First-principles data

We ran HSE06 on r²SCAN geometries on an In atom (bonded to 6 O; 2.84 Å from the defect) at interstitial H (charge +1; as a hydroxyl; nearest metals In at 2.4 Å, In at 2.6 Å, In at 2.7 Å, In at 2.8 Å and In at 3.1 Å) in a-In–Ga–Zn–O with cation ratio In:Ga:Zn = 10:1:1 (remark: such values missed their lab check, which had only other elements; a learned potential made the glass) and found that its quadrupole coupling C_Q of ¹¹⁵In is 177 MHz.
When an In atom (bonded to 6 O at 2.08 to 2.28 Å) in a-In–Ga–Zn–O with cation ratio In:Ga:Zn = 2:3:1 (defect-free, quenched sample 3) is calculated with LAK on r²SCAN geometries (remark: such values missed their lab check, which had only other elements; a learned potential made the glass), the quadrupole coupling C_Q of ¹¹⁵In is 230 MHz.
We ran LAK on r²SCAN geometries on an In atom (bonded to 6 O; 2.65 Å from the defect) at interstitial H (charge +1; as a hydroxyl; nearest metals Zn at 2.5 Å, Zn at 2.5 Å, Ga at 2.5 Å, In at 2.7 Å and In at 3.2 Å) in a-In–Ga–Zn–O with cation ratio In:Ga:Zn = 2:1:2 (remark: such values missed their lab check, which had only other elements; a learned potential made the glass) and found that its quadrupole coupling C_Q of ¹¹⁵In is -129 MHz.
When an In atom (bonded to 6 O at 2.04 to 2.53 Å) in amorphous In-Ga mixed oxide with a molar In-to-Ga ratio of 2:1 (defect-free, quenched sample 6) is calculated with r²SCAN with semicore states (remark: such values missed their lab check, which had only other elements; a learned potential made the glass), the quadrupole coupling C_Q of ¹¹⁵In is 480 MHz.
We ran DFT-r2SCAN on an In atom (bonded to 4 O and 1 H; to 4 O without the defect; 2.13 Å from the defect) at interstitial H (charge -1; as H on metal; nearest metals Ga at 1.7 Å, In at 2.1 Å, In at 2.1 Å, In at 2.9 Å and Ga at 3.2 Å) in a-In–Ga–Zn–O with cation ratio In:Ga:Zn = 3:2:1 (remark: such values missed their lab check, which had only other elements; a learned potential made the glass; usually not the lowest form at this charge) and found that its quadrupole coupling C_Q of ¹¹⁵In is 272 MHz and its field-gradient asymmetry η is 0.17.
We ran HSE06 on r²SCAN geometries on an In atom (bonded to 5 O; 3.93 Å from the defect) at an O vacancy holding one H (charge -1; as H on metal; the missing O was bonded to 3 In and 1 Ga; nearest metals Ga at 1.7 Å, In at 1.9 Å, In at 2.4 Å, In at 2.5 Å and In at 3.6 Å) in amorphous In-Ga mixed oxide with a molar In-to-Ga ratio of 3:1 (remark: such values missed their lab check, which had only other elements; a learned potential made the glass; it may ionize in a larger cell; metals trap two of the electrons, and in HSE06 such forms are almost never as stable as charge +1) and found that its quadrupole coupling C_Q of ¹¹⁵In is 353 MHz.
When an In atom (bonded to 5 O; 3.51 Å from the defect) at an O vacancy holding one H (charge -1; as H on metal; the missing O was bonded to 2 In and 2 Ga; nearest metals Ga at 1.9 Å, In at 2.1 Å, In at 2.2 Å, Ga at 2.3 Å and Ga at 3.6 Å) in amorphous In-Ga mixed oxide with a molar In-to-Ga ratio of 1:1 is calculated with LAK on r²SCAN geometries (remark: such values missed their lab check, which had only other elements; a learned potential made the glass; metals trap two of the electrons, and in HSE06 such forms are almost never as stable as charge +1), the quadrupole coupling C_Q of ¹¹⁵In is 304 MHz.
We ran DFT-r2SCAN on an In atom (with a share of the trapped electrons; neighbours O at 2.09, 2.11 and 2.15 Å; nearest metal In at 2.78 Å; 4.36 Å from the defect) at interstitial H (charge -1; as a hydroxyl; nearest metals Zn at 2.2 Å, In at 2.3 Å, In at 2.6 Å, In at 2.8 Å and In at 3.4 Å) in amorphous In-Zn mixed oxide with a molar In-to-Zn ratio of 5:1 (remark: such values missed their lab check, which had only other elements; a learned potential made the glass; it may ionize in a larger cell; metals trap two of the electrons, and in HSE06 such forms are almost never as stable as charge +1; the sign means little, as η is near 1) and found that its quadrupole coupling C_Q of ¹¹⁵In is 199 MHz and its field-gradient asymmetry η is 0.81.
When an In atom (neighbours O at 2.14, 2.18, 2.18, 2.19 and 2.25 Å; H at 1.95 Å; nearest metal Zn at 3.06 Å; 1.95 Å from the defect) at an O vacancy holding one H (charge +1; as H on metal; the missing O was bonded to 3 In and 1 Zn; nearest metals In at 2.0 Å, In at 2.1 Å, Zn at 2.5 Å, In at 2.6 Å and Zn at 3.2 Å) in a-In–Ga–Zn–O with cation ratio In:Ga:Zn = 2:1:3 is calculated with DFT-r2SCAN (remark: such values missed their lab check, which had only other elements; a learned potential made the glass), the quadrupole coupling C_Q of ¹¹⁵In is 104 MHz and the field-gradient asymmetry η is 0.53.
We ran LAK on r²SCAN geometries on an In atom (bonded to 6 O at 2.10 to 2.32 Å) in a-In–Ga–Zn–O with cation ratio In:Ga:Zn = 1:2:1 (defect-free, quenched sample 5) (remark: such values missed their lab check, which had only other elements; a learned potential made the glass) and found that its quadrupole coupling C_Q of ¹¹⁵In is 228 MHz.
When an In atom (bonded to 6 O; to 5 O without the defect; 2.28 Å from the defect) at an O vacancy holding two H (charge +2; as one H on metal and a hydroxyl; the missing O was bonded to 2 In and 1 Ga; nearest metals Ga at 1.9 Å, In at 2.3 Å, In at 2.4 Å, In at 3.4 Å and Ga at 3.5 Å) in amorphous In-Ga mixed oxide with a molar In-to-Ga ratio of 1:2 is calculated with HSE06 on r²SCAN geometries (remark: such values missed their lab check, which had only other elements; a learned potential made the glass; includes a lasting rearrangement of the glass), the quadrupole coupling C_Q of ¹¹⁵In is -298 MHz.
When an In atom (bonded to 6 O; 3.16 Å from the defect) at interstitial H (charge -1; as H on metal; nearest metals Zn at 1.6 Å, Zn at 1.6 Å, In at 2.9 Å, In at 2.9 Å and In at 3.2 Å) in amorphous In-Zn mixed oxide with a molar In-to-Zn ratio of 1:1 is calculated with DFT-r2SCAN (remark: such values missed their lab check, which had only other elements; a learned potential made the glass; usually not the lowest form at this charge; includes a lasting rearrangement of the glass), the quadrupole coupling C_Q of ¹¹⁵In is -154 MHz and the field-gradient asymmetry η is 0.64.
When an In atom (bonded to 5 O; 3.49 Å from the defect) at an O vacancy with one H 2.5 Å away (charge -1; as H on metal; the missing O was bonded to 1 In and 2 Zn; the metals nearest to the vacant site are Zn at 1.2 Å, In at 1.9 Å, Zn at 2.8 Å, Ga at 3.1 Å and Ga at 3.4 Å) in low-density a-InGaZnO4 model with ρ = 5.24 g·cm⁻³ is calculated with HSE06 on r²SCAN geometries (remark: such values missed their lab check, which had only other elements; a learned potential made the glass; metals trap two of the electrons, and in HSE06 such forms are almost never as stable as charge +1), the quadrupole coupling C_Q of ¹¹⁵In is -313 MHz.
We ran DFT-r2SCAN on an In atom (bonded to 5 O; 2.94 Å from the defect) at an O vacancy (charge +2; the missing O was bonded to 2 In and 2 Zn; nearest metals Zn at 2.3 Å, Zn at 2.4 Å, In at 2.4 Å, In at 2.7 Å and Zn at 2.9 Å) in amorphous In-Zn mixed oxide with a molar In-to-Zn ratio of 1:5 (remark: such values missed their lab check, which had only other elements; a learned potential made the glass) and found that its quadrupole coupling C_Q of ¹¹⁵In is 292 MHz and its field-gradient asymmetry η is 0.84.
When an In atom (bonded to 4 O at 2.03 to 2.10 Å) in amorphous In-Zn mixed oxide with a molar In-to-Zn ratio of 2:1 (defect-free, quenched sample 6) is calculated with r²SCAN with semicore states (remark: such values missed their lab check, which had only other elements; a learned potential made the glass), the quadrupole coupling C_Q of ¹¹⁵In is 174 MHz.
We ran HSE06 on r²SCAN geometries on an In atom (bonded to 6 O; to 5 O without the defect; 3.71 Å from the defect) at an O vacancy holding one H (charge -1; as H on metal; the missing O was bonded to 2 In and 2 Zn; nearest metals Zn at 1.7 Å, In at 1.9 Å, Zn at 2.2 Å, In at 2.4 Å and Zn at 3.3 Å) in a-In–Ga–Zn–O with cation ratio In:Ga:Zn = 3:1:1 (remark: such values missed their lab check, which had only other elements; a learned potential made the glass; it may ionize in a larger cell; metals trap two of the electrons, and in HSE06 such forms are almost never as stable as charge +1) and found that its quadrupole coupling C_Q of ¹¹⁵In is 327 MHz.